DFT-PBEsol run on Pa3 Si1 (space group Pm-3m) finished: rigidity modulus = 54 GPa, Young's modulus of elasticity = 142 GPa
DFT-r2SCAN run on cubic MoC (space group Fm-3m) finished: rigidity modulus = 162 GPa, Young's modulus of elasticity = 422 GPa